DD-r2SCAN gives Ta in an interstitial position in β-Si3N4 (space group No. 176) (net spin 2 μB at charge +3 and 3 μB at charge +2) a triple donor level (2+/3+) above E_v of 1.13 eV and a triple donor level (2+/3+) below E_c of 5.82 eV.
RPBE ΔSCF on r2SCAN+rVV10 geometries gives an In atom (in C2H6In; bonded to 2 C, and to O of the surface) of the adsorbed product of the step InMe3 → InMe2* + Me* on Ru(0001) surface with a 1/4 ML p(2×2) oxygen adlayer in hcp hollow sites (coverage 0.99 per nm²) (remark: not checked against measurements; the product may have lower forms) a work-function-corrected In 3d5/2 core-level shift relative to In bonded to 3 C in gaseous InMe3 (adsorbate-free surface Φ added) of 0.00 eV.
r²SCAN predicts that Pd on Zr's site in ZrSiO4 (space group I41/amd) (remark: the spin is unsure) has a Pd local moment for q = -3 (PAW sphere) of 0.88 μ_B.
r²SCAN gives the N–O complex (N_{S}–O_{S}) in 2H-MoS2 (space group No. 194) (2H polytype, at the measured lattice, charge -1, C3v symmetry, atom: the defect's O, with 3 Mo and 1 N as neighbours) an Einstein frequency along the stiffest axis (all other atoms fixed) of 584 cm-1, a second-highest vibrational wavenumber from the single-atom partial Hessian (all other atoms frozen) of 430 cm-1 and a lowest principal Einstein frequency of the atom with the rest of the lattice held fixed of 428 cm-1.
r2SCAN+rVV10 predicts that the reaction O-H* + VCl4 → O-VCl3* + HCl (first ligand exchange) on hydroxylated m-HfO2(-111) (2.3 terminal OH nm⁻², 2.3 bridging OH nm⁻²) (1.31 nm² cell) (remark: other bonds change too) has a V-O bond length of the newly formed bond in the product of 1.67 Å.
ωB97X-D3(BJ) gives gaseous RhH(OH)Cl3 (remark: a species has a lower, rearranged form) an electric dipole magnitude of 1.09 D.
r2SCAN on HSE06 geometries predicts that an Os substitutional on Al in α-Al2O3 (charge +2, spin 3/2, about C3 symmetry, nucleus: Al with 6 O at 1.84 to 1.98 Å, 3.52 Å from the atom with the most spin, mean of 3 alike) (remark: the sign means little, as η is near 1) has an aluminum-27 nuclear quadrupole coupling eQV_zz/h of 2.38 MHz.
r²SCAN predicts that B in an interstitial position in cubic AuAl2 (space group No. 225) (B takes a site of Au and pushes that atom out, under 1 bar each of B2H6 and H2, if no compound forms) (remark: not checked against measurements; the lowest interstitial has a host atom off its site, which may take a high barrier to reach) has a log10 of the equilibrium concentration of dissolved B in atoms per host atom at 100 °C of -30.4, a log10 of the equilibrium concentration of dissolved B in atoms per host atom at 400 °C of -14.2 and a log10 of the equilibrium concentration of dissolved B in atoms per host atom at 800 °C of -6.4.